Task: estimate the LAK on r2SCAN geometries result for an O atom (bonded to 2 In and 1 Ga; to 3 In and 1 Ga without the defect; 1.74 Å from the defect) at interstitial H (charge -1; as a hydroxyl; nearest metals Zn at 2.4 Å, In at 2.5 Å, In at 2.5 Å, In at 2.6 Å and Ga at 2.9 Å) in amorphous InGaZnO4 of low density (5.53 g/cm³) (remark: such values missed their lab check; a learned potential made the glass; it may ionize in a larger cell; metals trap two of the electrons, and in HSE06 such forms are almost never as stable as charge +1).
Answer: electric quadrupole coupling constant C_Q of the O-17 nucleus 2.35 MHz